Calculated properties

Al<sub>7</sub>BN<sub>8</sub> in Cm, Mo-on-B substitution (Mo<sub>B</sub>), alloy with ordered site occupancies | r2SCAN with HSE06 band edges (remark: less sure for a partly filled d or f shell; an unsure finite-size correction; the host's gap may be too narrow) | ε(3+/2+) − E<sub>v</sub>: 1.03 eV | E<sub>c</sub> − ε(3+/2+): 4.05 eV
monoclinic (P21/c) ZrO2 with Lu on 18.8% of the cation sites and compensating vacancies on 4.69% of the O sites, stress-free, one quasi-random Zr26Lu6O61 cell | DFT-HSE06 (remark: not checked against measurements; the monoclinic phase is strongly distorted) | mean optical dielectric constant: 4.30
Rb3Cu8Se6 in C2/m, r2SCAN structure, axes b < c < a | r2SCAN + spin-orbit coupling + Boltzmann transport with a constant relaxation time (remark: the same calculation in r2SCAN missed its lab check on Hall coefficients for a constant mean free path; so anisotropic that a polycrystal's value can lie far from the mean; numerically unsure, as it hardly conducts in one direction) | ordinary ⟨R<sub>H</sub>⟩ (295 K, B → 0, orientation average): -1.05 ×10⁻¹⁰ m³/C
rock salt-type GaN:Sc (12.5% of cations), fully relaxed Ga<sub>42</sub>Sc<sub>6</sub>N<sub>48</sub> supercell, one special quasi-random structure | r2SCAN+rVV10 | mean Bader charge on Ga atoms: 1.74 e | mean Bader charge on Sc atoms: 1.93 e | mean Bader charge on N atoms: -1.76 e
a-In-Ga-O (cation ratio In:Ga = 1:1), O atom (bonded to 2 In and 1 Ga; 3.82 Å from the defect) at interstitial H (charge -1; as a hydroxyl; nearest metals Ga at 2.5 Å, Ga at 2.5 Å, Ga at 2.5 Å, In at 2.5 Å and Ga at 3.1 Å) | DFT-r2SCAN (remark: not checked against measurements; a learned potential made the glass; metals trap two of the electrons, and in HSE06 such forms are almost never as stable as charge +1; includes a lasting rearrangement of the glass; without the cell's charged background, about 0.2 eV higher per unit of positive charge; with the core hole its sign may differ) | O 1s binding energy shift without final-state effects, relative to the O average in the defect-free film: -0.63 eV | initial-state ΔBE(O 1s) vs. the same atom without the defect: -0.08 eV
zinc oxide, Mo interstitial defect (Mo<sub>i</sub>) | DD-RSH-CAM (remark: this charge state isn't settled) | Mo–O nearest-neighbour bond length for charge +3: 2.05 Å
low-density amorphous InGaZnO<sub>4</sub> (4.75 g/cm³), O atom (bonded to 1 In, 1 Ga and 1 Zn; 3.56 Å from the defect) at interstitial H (charge +1; as a hydroxyl; nearest metals In at 2.7 Å, In at 2.8 Å, Zn at 2.9 Å, In at 3.2 Å and In at 3.6 Å) | DFT-r2SCAN (remark: not checked against measurements; a learned potential made the glass; includes a lasting rearrangement of the glass; without the cell's charged background, about 0.2 eV higher per unit of positive charge; with the core hole its sign may differ) | O 1s binding energy shift without final-state effects, relative to the O average in the defect-free film: 0.22 eV | initial-state ΔBE(O 1s) vs. the same atom without the defect: -0.12 eV
copper on Al sites in the RuAl(110) / Ti-terminated TiN(111) coincidence interface, areal solute density 1/1.64 nm⁻², commensurate 13:21 surface cells, θ = 11.3°, ε(TiN) = 1.7%, -1.2% | RPBE (remark: not checked against measurements; an idealized interface, with no sites tried inside the TiN) | min E<sub>seg</sub> vs. substitutional solute in bulk RuAl (E<sub>seg</sub> < 0: segregation favored): -0.43 eV